{"compound": "amorphous SiO2 with 4.1 OH per 100 Å² of surface", "system": "reaction O-H* + RuO4 → O-RuO3(OH)* at a full inhibitor layer of trimethoxy(propyl)silane (bound by Si(nPr)(OMe)3 + H* → SiC5H13O2* + CH4O; 2.8 per nm²), surface cell area 1.45 nm², p = 10 Pa", "method": "transition-state theory on optB88-vdW//r2SCAN+rVV10", "remark": "not checked against measurements; an unconfirmed saddle; one patch of a glass that a learned potential made; the slab has a lower form; with estimated vibrations", "log10 of the rate constant of the reaction from the adsorbed state in s⁻¹ (250 °C)": -6.2}
{"compound": "pre-reactive complex in the gas-phase reaction of MoO2Br2 with Si(NH2)(OSiH3)3 to give MoO(NHSi(OSiH3)3)(OH)Br2", "system": "singlet; second reactant: a molecular model of an amino group on oxide; surface modeled: silicon oxynitride", "method": "ωB97X-D3(BJ)", "entropy at 298 K and 1 bar relative to the separated reactants [J/(mol K)]": -241.6, "Mo-O distance (additional bond between the two reactants) [Å]": 2.45, "Mo-O Mayer bond order (additional bond between the two reactants)": 0.15, "total Hirshfeld charge on the first reactant's atoms [e]": -0.14}
{"compound": "fluorinated wurtzite ZnO(10-10), with 11.9 F per nm²", "system": "ligand transfer F* + B(CH3)3 → CH3* + BF(CH3)2, which hands CH3 to a top Zn atom (originally bonded to 4 F and 1 O), 1.34 nm² cell", "method": "transition-state theory on ωB97M-V//r2SCAN+rVV10", "remark": "r2SCAN+rVV10 missed its lab check on barriers; the surface is metastable, as it has a lower form", "log10 of the rate constant of crossing the barrier in s⁻¹ (from the adsorbed state, 150 °C)": 5.4, "log10 of the rate constant of crossing the barrier in s⁻¹ (from the adsorbed state, 250 °C)": 6.8, "log10 of the rate constant of crossing the barrier in s⁻¹ (from the adsorbed state, 350 °C)": 7.8}
{"compound": "the reaction 4 Ir(acac)3(g) + 5 SiHCl3(g) + 23 H2(g) → Ir4Si5(s) + 12 CH3CHCH2(g) + 12 CH2CO(g) + 15 HCl(g) + 12 H2O(g)", "system": "acac: acetylacetonate", "method": "ωB97M(2) with measured sublimation enthalpies and rev-vdW-DF2's formation energy of the solid", "remark": "the same calculation in ωB97M-V missed its lab check", "reaction enthalpy at 298 K [eV]": 18.03}
{"compound": "the second intermediate in the aqueous oxidation of the Ga-P bond of Ga(OH)2(H2O)-PH2 (a cluster model of GaP) by H2O2", "system": "3 further explicit waters, etchant at 1 mol/L, multistep oxidation; at this point: with the bond whole and a new group other than water on the metal after the oxidant has split", "method": "ωB97M-V/SMD//B3LYP-D4", "Ga-P Wiberg bond order (bond to the leaving group)": 0.50, "intrinsic atomic orbital charge on the central Ga [e]": 1.17, "intrinsic atomic orbital charge on the leaving P [e]": 0.76}
{"compound": "amorphous In-Ga-Zn-O (In:Ga:Zn = 2:1:1)", "system": "O atom (bonded to 2 In and 1 Zn; 3.44 Å from the defect) at an O vacancy holding one H (charge -1; as H on metal; the missing O was bonded to 3 In and 1 Zn; nearest metals Ga at 1.6 Å, In at 1.7 Å, In at 2.4 Å, Zn at 3.0 Å and In at 3.6 Å)", "method": "LAK on r2SCAN geometries", "remark": "such values missed their lab check; a learned potential made the glass; metals trap two of the electrons, and in HSE06 such forms are almost never as stable as charge +1", "quadrupole coupling C_Q of ¹⁷O [MHz]": 3.80}
{"compound": "monoclinic (P21/c) ZrO2 with Sc on 6.25% of the cation sites and Nb on 6.25% of the cation sites", "system": "stress-free, one quasi-random Zr28Sc2Nb2O64 cell", "method": "DFT (r2SCAN)", "mean static permittivity (at fixed strain)": 20.9, "lowest principal static permittivity (at fixed strain)": 16.9, "middle principal static permittivity (at fixed strain)": 22.1, "highest principal static permittivity (at fixed strain)": 23.7}
{"compound": "the gas-phase ligand exchange WF6 + TiCl4 → WClF5 + TiCl3F", "method": "ωB97M-V//ωB97X-D3(BJ)", "remark": "not checked against measurements", "transition-state enthalpy at 298 K (relative to the separated reactants, singlet path, step 1 of 2) [kJ/mol]": 53.1}
{"compound": "O_i near the a-HfO2/a-In3GaZn2O8 interface", "system": "1.0 Å into the amorphous HfO2 from interface 1, bonded to 1 In + 2 O at charge +2, bonded to 1 Hf + 1 In + 1 Zn at charge -2", "method": "hybrid DFT (HSE06)", "remark": "one site in one model", "net spin moment (charge state +1) [μB]": 1, "length of the O atom's shortest bond, to O (charge state +1) [Å]": 1.3, "intrinsic atomic orbital (IAO) charge of the O atom (charge state +1) [e]": -0.27, "largest Hirshfeld spin of one atom, on O (charge state +1) [μB]": 0.54}
{"compound": "wurtzite gallium nitride", "system": "phosphorus–nitrogen defect pair (P_N–N_i), ground-state configuration in each charge state", "method": "hybrid DFT (HSE06)", "remark": "not checked against measurements", "lowest principal value of the elastic dipole (positive if it expands the crystal) (charge -1, Fermi level at the valence band top) [eV]": 26.0, "middle principal value of the elastic dipole (positive if it expands the crystal) (charge -1, Fermi level at the valence band top) [eV]": 27.3, "highest principal value of the elastic dipole (positive if it expands the crystal) (charge -1, Fermi level at the valence band top) [eV]": 31.0}
{"compound": "hexagonal Hg2Ca", "space_group": "P6/mmm, hexagonal", "method": "DFT-PBEsol", "lattice constant a [Å]": 4.904, "lattice constant c [Å]": 3.502, "experiment": "a = 4.887, c = 3.573 Å (AlB2 type)"}
{"compound": "gallium zinc oxide (amorphous, 1 Ga per 5 Zn)", "system": "O atom (of a hydroxyl; neighbours Ga at 1.92 Å (which has 4 O), Zn at 2.01 Å (4 O); H at 0.985 Å; 0.99 Å from the defect) at interstitial H (charge -1; as a hydroxyl; nearest metals Ga at 2.4 Å, Zn at 2.5 Å, Zn at 2.5 Å, Zn at 2.6 Å and Zn at 3.0 Å)", "method": "HSE06 ΔSCF on r2SCAN geometries", "remark": "a learned potential made the glass; it may ionize in a larger cell; metals trap two of the electrons, and in HSE06 such forms are almost never as stable as charge +1; includes a lasting rearrangement of the glass; without the cell's charged background, about 0.2 eV higher per unit of positive charge", "core-level O 1s binding-energy shift (relative to its element's mean in the defect-free film) [eV]": 0.78}
{"compound": "amorphous In-Ga-Zn oxide (In:Ga:Zn = 4:2:3)", "system": "O atom (bonded to 2 In and 1 Ga; 2.60 Å from the defect) at interstitial H (charge +1; as a hydroxyl; nearest metals Zn at 2.4 Å, In at 2.4 Å, In at 2.7 Å, In at 2.8 Å and In at 3.0 Å)", "method": "HSE06 on r2SCAN geometries", "remark": "such values missed their lab check; a learned potential made the glass", "quadrupole coupling C_Q of ¹⁷O [MHz]": 4.17}
{"compound": "gas-phase reaction AlMe2(NEt2) → AlMe2 + NEt2", "method": "a collision-limit estimate on r2SCAN-D4//PBE0-D3(BJ)", "remark": "not checked against measurements", "log10 of an upper bound on the high-pressure rate constant in s⁻¹ (200 °C)": -20.3, "log10 of an upper bound on the high-pressure rate constant in s⁻¹ (300 °C)": -13.3, "log10 of an upper bound on the high-pressure rate constant in s⁻¹ (400 °C)": -8.5}
{"compound": "electron-induced loss of a singly charged hydrogen cation from gas-phase HNO leaving neutral NO and 2 free electrons", "method": "r2SCAN-D4//ωB97X-D3(BJ)", "remark": "not checked against measurements", "thermochemical threshold energy at 0 K [eV]": 15.49}
{"compound": "diamond cubic Si", "space_group": "Fd-3m", "system": "interstitial C next to interstitial C, charge -1, spin 1/2, about Cs symmetry, nucleus: C with 3 Si at 1.79 to 1.86 Å, part of the defect and with the most spin", "method": "r2SCAN on HSE06 geometries", "remark": "in a test radical the isotropic part was over 25% off the all-electron value", "isotropic ¹³C hyperfine coupling a [MHz]": 98.4, "axial ¹³C hyperfine coupling b (A∥ = a + 2b) [MHz]": 51.1}
{"compound": "amorphous HfO2 with 6.7 OH per 100 Å² of surface", "system": "reaction [C4H9N]H* + Hf(NMe2)4 → [C4H9N]Hf(NMe2)3* + HNMe2 (Hf(NMe2)4 = tetrakis(dimethylamido)hafnium) at a full inhibitor layer of butylamine (bound by BuNH2 + OH* → C4H10N* + H2O; 4.2 per nm²), surface cell area 1.19 nm², p = 10 Pa", "method": "transition-state theory on optB88-vdW//r2SCAN+rVV10", "remark": "not checked against measurements; one patch of a glass that a learned potential made; with estimated vibrations", "log10 of the rate constant of the reaction from the adsorbed state in s⁻¹ (250 °C)": -16.0}
{"compound": "a parallel bilayer of HfSe2 on ZrSe2 in AbC BcA stacking", "system": "sites lettered from the bottom, anions in capitals, strained to a common lattice", "method": "optB86b-vdW", "remark": "not checked against measurements", "electrostatic potential step (vacuum above minus below) [mV]": 24.8, "interlayer shear mode of rigid layers [cm-1]": 9.0, "interlayer breathing mode of rigid layers [cm-1]": 28.6}
{"compound": "amorphous Ta2O5 with 4.7 OH per nm²", "system": "reaction [C4H9O3P]H* + Ru(EtCp)2 → [C4H9O3P]Ru(EtCp)* + EtCpH (Ru(EtCp)2 = bis(ethylcyclopentadienyl)ruthenium) at a full inhibitor layer of butylphosphonic acid (bound by BuPO3H2 + OH* → PC4H10O3* + H2O; 4.7 per nm²), less one molecule per cell,, 1.27 nm² cell", "method": "HSE06-D3(BJ)//r2SCAN+rVV10", "remark": "not checked against measurements; one patch of a glass that a learned potential made; the reference layer relaxed to a lower form; the slab has a lower form", "reaction energy (from the separated reactants to the adsorbed products) [eV]": 0.59}
{"compound": "substitutional fluorine impurity (F_O) in amorphous InGaZnO4", "system": "averaged over sites, E_F = CBM, ½F2 and ½O2 references", "method": "DFT (r2SCAN)", "remark": "a learned potential made the glass; not checked against measurements; some sites trap no further electrons; some of its traps are shallow in r2SCAN, and may ionise in a larger cell", "formation energy (charge -1) [eV]": 0.87}
{"compound": "Au self-diffusion along the Σ7 (321)[-111] symmetric tilt grain boundary in fcc Au", "method": "DFT (r2SCAN)", "remark": "this method missed its lab check; may depend on the cell's width", "activation energy in the easiest direction minus the bulk's [eV]": -0.41}
{"compound": "cubic indium(III) oxide", "system": "calcium–vacancy defect pair (Ca_In–V_In), most stable configuration on the diffusion path", "method": "DFT-PBEsol", "remark": "the pair may not be bound; a rival form or path lies close; not checked against measurements", "relaxation volume (charge -4, Fermi level at the valence band top) [Å³]": 15.1, "relaxation volume (charge -4, Fermi level at the conduction band bottom) [Å³]": -6.1}
{"compound": "a free-standing (100) film of 6 cation layers cut from antipolar orthorhombic (Pbca) Hf0.5Zr0.5O2", "system": "indexed on a 10.0 × 5.2 × 5.1 Å cell, Hf and Zr in alternate planes, in-plane lattice relaxed, with areas as cut, bare", "method": "r2SCAN+rVV10", "remark": "the same calculation in HSE06 missed its lab check; the k-mesh can miss a band edge", "ionisation energy (from the bulk band edge, mean of both faces) [eV]": 7.94}
{"compound": "isomerization of the cyclic adsorbate cyclo[CCCHCHCHCH]* to ring-opened CCHCHCHCHC* on Ru(0001)", "method": "rev-vdW-DF2", "remark": "this method missed its lab check", "activation barrier from the adsorbed reactant [eV]": 0.79}
{"compound": "gas-phase dissociative electron attachment e⁻ + GaMe(OAc) → Ga(OAc) + CH3⁻", "method": "B2GP-PLYP-D3(BJ)//ωB97X-D3(BJ)", "remark": "not checked against measurements", "thermochemical threshold energy at 0 K [eV]": 1.08}
{"compound": "W(110) (clean surface)", "system": "Mo(CO)6 adsorbed on a full inhibitor layer of trimethoxy(propyl)silane (bound by Si(nPr)(OMe)3 → SiC5H13O2* + CH2O* + ½ H2; 2.0 per nm²), surface cell area 1.48 nm²", "method": "optB88-vdW//r2SCAN+rVV10", "remark": "not checked against measurements", "molecular adsorption energy (negative if bound) [eV]": -0.81}
{"compound": "polar orthorhombic (Pca21) Hf0.5Zr0.5O2 with S on 3.12% of the anion sites", "system": "zero pressure, single Hf16Zr16O62S2 SQS realization, lowest switching path found with all atoms free to move independently, 32 f.u.", "method": "DFT-PBEsol", "remark": "not checked against measurements", "switching barrier [meV per formula unit]": 33.5}
{"compound": "cubic nickel (Ni)", "space_group": "Fm-3m, cubic", "system": "silver impurity atom on the (111) facet, unreconstructed vicinal (557), A-type steps, 12.0 Å terraces, Ag adatom attached to the step, one per 7.3 Å of step length", "method": "DFT-PBEsol", "height above the unrelaxed step edge [Å]": 0.17, "offset from the unrelaxed step edge towards the lower terrace [Å]": 2.20, "shortest Ag-Ni distance [Å]": 2.58}
{"compound": "gaseous SnS2", "system": "name: tin disulfide", "method": "ωB97M-V//ωB97X-D3(BJ)", "S 3p share of the orbital emptied by vertical ionization [%]": 98, "root-mean-square radius of the orbital emptied by vertical ionization [Å]": 2.4}
{"compound": "interstitial Ru in amorphous Hf41Si11N48", "system": "relaxed from the largest voids, site-averaged", "method": "DFT (r2SCAN)", "remark": "this method missed its lab check; a learned potential made the glass; single hops understate the barrier to diffusion", "barrier of the easiest single hop [eV]": 1.69, "solution energy at the easiest hop's saddle (against bulk Ru) [eV]": 1.51}
{"compound": "the gas-phase dissociative electron attachment e⁻ + c-C4H6F2 → C4H5F2 (SMILES FC1(F)[CH]CC1) + H⁻", "system": "parent molecule: 1,1-difluorocyclobutane", "method": "B2GP-PLYP-D3(BJ)//ωB97X-D3(BJ)", "remark": "not checked against measurements", "thermochemical threshold energy at 0 K [eV]": 3.71}
{"compound": "bare TiN(100)", "system": "reaction [C2H3O2]* + MoOF4 → F* + [C2H3O2]MoOF3* at a full inhibitor layer of acetic acid (bound by AcOH → C2H3O2* + ½ H2; 5.6 per nm²), 1.78 nm² cell, gas at 10 Pa", "method": "transition-state theory on optB88-vdW//r2SCAN+rVV10", "remark": "not checked against measurements; each molecule is taken to wait as the bound ion; its electronic state is in doubt; the adsorbed precursor is ionized, so this holds only at about one per cell; the product can fall back, so it assumes a further step that takes 1 s; with estimated vibrations", "log10 of the net rate per site in s⁻¹, ignoring competing reactions (250 °C)": -3.8, "log10 of the net rate per site in s⁻¹, ignoring competing reactions (400 °C)": -6.1, "log10 of the net rate per site in s⁻¹, ignoring competing reactions (550 °C)": -7.5}